With DFT (r2SCAN), we obtain for monoclinic C1 Co1 Fe2 Zn1 [#12] a V_zz(Zn) of 0.73 ×10²¹ V/m², an EFG asymmetry parameter η at the Zn site of 0.01, an abs(C_Q) for Zn of 2.16 MHz, a highest ν_NQR(Zn) of 0.647 MHz, a V_zz(C) of -0.14 ×10²¹ V/m² and an EFG asymmetry parameter η at the C site of 0.36.